| Formula | Symmetry | Theory | Result |
|---|---|---|---|
| CaZnSbH | P3m1 | r²SCAN | main component V_zz of the EFG tensor at H 0.46 ×10²¹ V/m²; η_Q(H) 0.00; magnitude of the H quadrupole coupling constant 0.032 MHz; highest ν_NQR(H) 0.024 MHz |
| DyZn3P3 | P63/mmc | r²SCAN | shortest Zn–P bond length 2.29 Å; shortest Dy–P bond length 2.84 Å |